Calculations on gaseous SiClBr (name: bromochlorosilylene) with ωB97M-V//ωB97X-D3(BJ) yield a cation relaxation energy (E_relaxed − E_neutral geometry) of -0.42 eV and an energy of the optimised anion relative to the vertically formed anion of -0.27 eV.